Simulation summary

HSE06 on r2SCAN geometries gives an O atom (bonded to 1 In and 2 Ga at 1.89 to 2.20 Å) in amorphous InGaZnO4 (defect-free, quenched sample 1) (remark: such values missed their lab check; a learned potential made the glass) an oxygen-17 quadrupolar coupling C_Q of 5.16 MHz.
HSE06 on r2SCAN geometries gives an O atom (bonded to 2 In and 1 Ga; 2.90 Å from the defect) at an O vacancy (charge +2; the missing O was bonded to 3 In and 1 Ga; nearest metals In at 2.2 Å, Ga at 2.3 Å, In at 2.3 Å, In at 2.8 Å and Ga at 3.1 Å) in indium gallium oxide (amorphous, 3 In per 1 Ga) (remark: such values missed their lab check; a learned potential made the glass) an oxygen-17 quadrupolar coupling C_Q of 5.87 MHz.
r2SCAN gives an O atom (bonded to 1 In and 2 Zn; 3.54 Å from the defect) at an O vacancy (charge +2; the missing O was bonded to 1 In, 1 Ga and 2 Zn; nearest metals Zn at 2.6 Å, Zn at 2.9 Å, Ga at 3.1 Å, In at 3.1 Å and In at 3.4 Å) in amorphous 3:1:2 indium-gallium-zinc oxide (remark: such values missed their lab check; a learned potential made the glass; includes a lasting rearrangement of the glass) an oxygen-17 quadrupolar coupling C_Q of 3.52 MHz and a quadrupolar asymmetry of 0.54.
LAK on r2SCAN geometries predicts that an O atom (bonded to 1 In and 3 Zn; 2.87 Å from the defect) at interstitial H (charge -1; as H on metal; nearest metals Zn at 1.6 Å, Zn at 1.8 Å, Zn at 1.8 Å, Zn at 2.5 Å and Zn at 3.3 Å) in indium zinc oxide (amorphous, 1 In per 3 Zn) (remark: such values missed their lab check; a learned potential made the glass; usually not the lowest form at this charge) has an oxygen-17 quadrupolar coupling C_Q of 3.08 MHz.
HSE06 on r2SCAN geometries predicts that an O atom (bonded to 2 In and 2 Zn; 3.04 Å from the defect) at an O vacancy (charge 0; the missing O was bonded to 3 In; nearest metals In at 1.3 Å, In at 2.2 Å, In at 3.0 Å, Zn at 3.3 Å and In at 3.3 Å) in amorphous In-Ga-Zn oxide (In:Ga:Zn = 5:1:6) (remark: such values missed their lab check; a learned potential made the glass; includes a lasting rearrangement of the glass) has an oxygen-17 quadrupolar coupling C_Q of -1.92 MHz.
HSE06 on r2SCAN geometries gives an O atom (bonded to 1 In and 3 Zn; 2.88 Å from the defect) at interstitial H (charge +1; as a hydroxyl; nearest metals Zn at 2.5 Å, Zn at 2.5 Å, Zn at 2.5 Å, Zn at 2.6 Å and Zn at 2.7 Å) in amorphous In-Zn oxide (In:Zn = 1:5) (remark: such values missed their lab check; a learned potential made the glass) an oxygen-17 quadrupolar coupling C_Q of 6.15 MHz.
r2SCAN gives an O atom (bonded to 2 In and 2 Zn; 2.45 Å from the defect) at an O vacancy holding one H (charge -1; as H on metal; the missing O was bonded to 3 In and 1 Ga; nearest metals Ga at 1.6 Å, In at 2.2 Å, In at 2.4 Å, In at 2.5 Å and Ga at 3.4 Å) in amorphous In-Ga-Zn oxide (In:Ga:Zn = 2:1:2) (remark: such values missed their lab check; a learned potential made the glass; the structure isn't a minimum in HSE06; it may ionize in a larger cell; metals trap two of the electrons, and in HSE06 such forms are almost never as stable as charge +1) an oxygen-17 quadrupolar coupling C_Q of 2.21 MHz and a quadrupolar asymmetry of 0.60.
r2SCAN gives an O atom (bonded to 1 In, 1 Ga and 1 Zn; 1.85 Å from the defect) at interstitial H (charge -1; as a hydroxyl; nearest metals Zn at 2.5 Å, In at 2.7 Å, Ga at 2.8 Å, In at 2.8 Å and In at 3.0 Å) in amorphous 1:3:2 indium-gallium-zinc oxide (remark: such values missed their lab check; a learned potential made the glass; metals trap two of the electrons, and in HSE06 such forms are almost never as stable as charge +1; includes a lasting rearrangement of the glass) an oxygen-17 quadrupolar coupling C_Q of 3.49 MHz and a quadrupolar asymmetry of 0.37.